First-principles data

AgCu3Co2Sb2 (space group R3m) by DFT-PBEsol → magnetic moment 0.04 μB per atom
La2RuCuSb4 (space group P-4m2), (100) biaxial strain, ε∥ = +1%, ε⊥ = 0 by DFT-PBEsol → magnetic moment 0.00 μB per atom